When Zr2Hf3CaN6 (C2/m) is calculated with r²SCAN, the ⟨q_Bader⟩(Ca) is 1.38 e, the ⟨q_Bader⟩(Hf) is 2.21 e, the ⟨q_Bader⟩(Zr) is 1.86 e and the ⟨q_Bader⟩(N) is -1.96 e.